formula	system	theory	remark	saddle-point energy with respect to the gaseous reactant [eV]
reaction AlH2(EtCp)* → AlH(EtCp)* + H* on Al-terminated NiAl(100)	-	optB88-vdW//rev-vdW-DF2	the same calculation in rev-vdW-DF2 missed its lab check	-2.83
dissociation of adsorbed HCOOH into adsorbed COOH and H on CO-precovered Rh(211) (9.4 CO per nm²)	surface cell area 1.07 nm²	RPBE//rev-vdW-DF2	the barrier may be too high, as the path starts above the reactants' lowest state; any barrier to entering the layer is left out	1.57
the reaction (CH3)2NNH2* → CH3N(CH2)NH2* + H* on Mo(110) precovered with 10.7 CO per nm²	1.12 nm² cell	RPBE//rev-vdW-DF2	the barrier may be too high, as the path starts above the reactants' lowest state; any barrier to entering the layer is left out; further bonds break past the saddle	2.28
reaction Cu(hfac)(cod)* → Cu(cod)* + hfac* on Al-terminated θ-CuAl2(001) precovered with 13.7 H per nm²	1.83 nm² cell, cod: 1,5-cyclooctadiene, hfac: hexafluoroacetylacetonate	RPBE//rev-vdW-DF2	the barrier may be too high, as the path starts above the reactants' lowest state; the saddle has no imaginary mode on a rigid slab; the surface itself rearranges; the layer rearranges into a higher form than its reference, and a lower one may exist; may include a further rebuilding of the surface; any barrier to entering the layer is left out	0.24
transfer of one hydrogen atom from SiHCl3* to the surface, leaving SiCl3*, on Co/Si-terminated CoSi(100) at an initial coverage of 20.5 Co* per nm²	surface cell area 1.17 nm²	RPBE//rev-vdW-DF2	the path may rise further; only an estimate, as no saddle converged; further bonds break past the saddle	1.19
the reaction SiH2I2* → SiHI2* + H* on Si-terminated tetragonal WSi2(112) precovered with 6.4 Br per nm²	1.24 nm² cell	rev-vdW-DF2	this method missed its lab check on clean surfaces' barriers; the layer has a lower arrangement that the search missed; the surface itself rearranges; the layer rearranges into a higher form than its reference, and a lower one may exist	1.27
the reaction CH3CH2OH* → CH3CHOH* + H* on Ru(0001) precovered with 2.9 CH2CHCH2 per nm²	1.02 nm² cell	rev-vdW-DF2	this method missed its lab check on clean surfaces' barriers; any barrier to entering the layer is left out	0.24
the reaction Ir(hfac)(CO)2* → Ir(hfac)(CO)* + CO* on Ir(111) precovered with 11.2 Al per nm²	1.61 nm² cell, hfac: hexafluoroacetylacetonate	RPBE//rev-vdW-DF2	the surface itself rearranges; the search may have missed a lower arrangement of the layer	-2.57
HF dissociation (HF* → F* + H*) on Mo3Si(110), Si terminated, at a F precoverage of 8.9 per nm²	surface cell area 1.35 nm²	optB88-vdW//rev-vdW-DF2	the same calculation in rev-vdW-DF2 missed its lab check on clean surfaces' barriers; the surface itself rearranges; any barrier to entering the layer is left out	0.03
the reaction Ni(iPr-amd)2* → Ni(iPr-amd)* + iPr-amd* on Ni/Si-terminated NiSi(111) precovered with 3.9 Cl per nm²	1.54 nm² cell, iPr-amd: N,N'-diisopropylacetamidinate	RPBE//rev-vdW-DF2	the saddle has no imaginary mode on a rigid slab; the layer rearranges into a higher form than its reference, and a lower one may exist; the search may have missed a lower arrangement of the layer	2.80
reaction Al(CH3CH(CH2)CH3)3* → Al(CH3CH(CH2)CH3)2* + CH3CH(CH2)CH3* on Al/Sc-terminated Al3Sc(111) precovered with 2.0 (MeCp) per nm²	surface cell area 2.03 nm²	rev-vdW-DF2	this method missed its lab check on clean surfaces' barriers; the surface itself rearranges; any barrier to entering the layer is left out	-0.94
reaction Ru(CO)4* → Ru(CO)3* + CO* on Ru/Si-terminated CsCl-type RuSi(110) precovered with 16.5 Ru per nm²	surface cell area 0.97 nm²	RPBE//rev-vdW-DF2	the program warned about an electronic state; the top lies below the separated reactants or products	-3.34
the reaction MoH2Cp2* → MoH2(Cp)* + (Cp)* on Si-terminated tetragonal MoSi2(112) precovered with 19.4 Mo per nm²	1.65 nm² cell	optB88-vdW//rev-vdW-DF2	the same calculation in rev-vdW-DF2 missed its lab check on clean surfaces' barriers; the surface itself rearranges; DFT didn't follow the whole path	-3.83
the reaction CH3CH2CH2CH3* → CH3CH2CH2CH2* + H* on Al/Ru-terminated RuAl(110)	-	RPBE//rev-vdW-DF2	-	0.99
Cl loss from SiH2Cl2* to give SiH2Cl* and Cl* on the Si-terminated (10-12) facet of NbSi2 already carrying 16.9 Nb adatoms per nm²	surface cell area 1.53 nm²	optB88-vdW//rev-vdW-DF2	the same calculation in rev-vdW-DF2 missed its lab check on clean surfaces' barriers; the layer has a lower arrangement that the search missed; the surface itself rearranges; the layer is metastable; further bonds break past the saddle	-3.08
SiH3Cl* ⟶ SiH3* + Cl* on a 9.9 nm⁻² Cl-precovered, Si-terminated CoSi2(111) surface	surface cell area 1.12 nm²	r2SCAN+rVV10//rev-vdW-DF2	the same calculation in rev-vdW-DF2 missed its lab check on clean surfaces' barriers; the layer has a lower arrangement that the search missed; the saddle has no imaginary mode on a rigid slab; the layer rearranges into a higher form than its reference, and a lower one may exist; may include a further rebuilding of the surface; DFT didn't follow the whole path	3.05
the reaction HCl* → Cl* + H* on Ni-terminated δ-Ni2Si(100) (axes b < a < c) precovered with 5.7 Cl per nm²	1.05 nm² cell	optB88-vdW//rev-vdW-DF2	the same calculation in rev-vdW-DF2 missed its lab check on clean surfaces' barriers; any barrier to entering the layer is left out	-0.37